Simulation summary

Within r2SCAN+rVV10, GaAlSe3 in Cc, #9 is found to have a mass density of 4.47 g/cc, an energy above the convex hull of competing phases of 5 meV atom⁻¹ and a cohesion energy of 3.81 eV atom⁻¹. Within vdW-DF-cx, Bi2SnTe4 in R-3m is found to have a mass density of 7.54 g/cc and an energy above the convex hull of competing phases of -10 meV atom⁻¹. Experiment gives it a density of 7.49 g/cm³ (trigonal, calculated from lattice parameters).